Computed values

At the r2SCAN level, intermetallic TbNiAl(11-21) (#189) (NM calculation) shows a surface energy of 1.39 J/m².
According to r2SCAN+U, Ba7Ca2Mn3V2O20 (#166) has a shear modulus of 48 GPa and a Young's modulus of 123 GPa.
According to r2SCAN, the (001) surface of K2Au3 (Immm) has a work function of 1.57 eV.
According to r2SCAN+rVV10, calcium telluride (CaTe) (#216) has a shear modulus of 3.6 GPa and a Young's modulus of 10.3 GPa.
At the r2SCAN level, HoNiGe2 (Cmcm) shows a volume of 17.3 Å³ per atom.
At the r2SCAN+U level, LaFeTeO6(10-12) (#163) shows a surface energy of 1.02 J/m².
According to r2SCAN, Co3Pb5Ge (cobalt lead germanide) (#12) has a formation energy of 0.27 eV per atom.
At the the study of adsorption in BEEF-vdW (on RPBE's structures) level, the (001) surface of zirconium monosulfide (ZrS) (#129) shows a spread of the adsorption energy of O over BEEF-vdW's ensemble of 0.51 eV.